DFT results

crystal & space group & functional & result \\
\hline
IrNi$_2$Pt$_8$RuSi$_8$ & Pm & PET-OMat-S (machine-learned potential) & VRH shear modulus G 66.05 GPa; modulus of elasticity (Hill average) 178.2 GPa; highest Γ-point phonon frequency of the simulation cell 387.1 cm-1; ΔH$_{mix}$ relative to RuPt$_{4}$NiSi$_{4}$ (Amm2) and IrPt$_{4}$NiSi$_{4}$ (Amm2) -2.795 meV/atom; Poisson's ratio ν$_{H}$ in the Hill approximation 0.349; polycrystalline longitudinal sound velocity 4.755 km s⁻¹ \\
Zr$_{3}$CoNi$_{2}$Al$_{3}$ & No. 189 & PET-OMat-S (machine-learned potential) & VRH shear modulus G 54.64 GPa; modulus of elasticity (Hill average) 144.0 GPa; elastic stiffness c11 200.6 GPa; elastic stiffness c12 78.16 GPa; elastic stiffness c13 117.0 GPa; elastic stiffness c33 159.6 GPa \\
CrAs$_{2}$ & No. 36 & PET-OMat-S (machine-learned potential) & VRH shear modulus G 67.33 GPa; modulus of elasticity (Hill average) 170.9 GPa; Poisson's ratio ν$_{H}$ in the Hill approximation 0.269; polycrystalline longitudinal sound velocity 5.429 km s⁻¹; aggregate shear-wave velocity V$_{S}$ 3.051 km s⁻¹; Debye temperature from elastic constants 405.9 K \\
Rb$_{2}$H$_{2}$Te & No. 15 & PET-OMAD-S (machine-learned potential) & VRH shear modulus G 5.91 GPa; modulus of elasticity (Hill average) 15.29 GPa; Poisson's ratio ν$_{H}$ in the Hill approximation 0.292; polycrystalline longitudinal sound velocity 2.444 km s⁻¹; aggregate shear-wave velocity V$_{S}$ 1.323 km s⁻¹; Debye temperature from elastic constants 142.2 K \\
BaSrGeAs$_{2}$ & No. 4 & PET-OMAD-S (machine-learned potential) & VRH shear modulus G 21.52 GPa; modulus of elasticity (Hill average) 54.07 GPa; highest Γ-point phonon frequency of the simulation cell 268.3 cm-1; ΔH$_{mix}$ relative to Ba$_{2}$GeAs$_{2}$ (P21/c) and Sr$_{2}$GeAs$_{2}$ (P21/c) 7.134 meV/atom; Poisson's ratio ν$_{H}$ in the Hill approximation 0.256; polycrystalline longitudinal sound velocity 3.568 km s⁻¹ \\
Ta$_{3}$W & No. 123 & PET-MAD-S 1.6 (machine-learned potential) & VRH shear modulus G 43.36 GPa; modulus of elasticity (Hill average) 119.2 GPa; ΔH$_{mix}$ from the Im-3m end members W and Ta -32.91 meV/atom; Poisson's ratio ν$_{H}$ in the Hill approximation 0.374; polycrystalline longitudinal sound velocity 3.534 km s⁻¹; aggregate shear-wave velocity V$_{S}$ 1.583 km s⁻¹ \\
SrNi$_{3}$ & No. 166 & SevenNet-l3i5 (machine-learned potential) & VRH shear modulus G 39.72 GPa; modulus of elasticity (Hill average) 103.9 GPa; elastic stiffness c11 136.7 GPa; elastic stiffness c12 62.80 GPa; elastic stiffness c13 63.69 GPa; elastic stiffness c33 161.1 GPa \\
ZrPd2Au & I4/mmm & EAM (force field) & VRH shear modulus G 24.47 GPa; modulus of elasticity (Hill average) 69.74 GPa; elastic stiffness c11 165.4 GPa; elastic stiffness c12 149.6 GPa; elastic stiffness c13 149.6 GPa; elastic stiffness c33 171.2 GPa \\